crystal  case  theory  remark  Mo 3d5/2 core-level binding energy relative to E<sub>F</sub> (calibrated against one experimental peak) [eV]  Mo 3d5/2 BE shift from the substrate signal [eV]
p(2×1)-O/Mo(110) (0.5 ML, threefold hollow)  surface Mo atom (bonded to O and 10 Mo, and to 2 C of the adsorbate; 1.0 Å below the adsorbate-free surface's top heavy atom) beside intact adsorbed (benzene)(1,3-cyclohexadiene)ruthenium, coverage 0.89 × 10¹⁴ cm⁻²  RPBE ΔSCF on r²SCAN+rVV10 geometries  its lab check passed, but had no case like this; partly dissociated, with a bond stretched by over 18%; at best metastable, as a reacted form is lower  227.97  0.07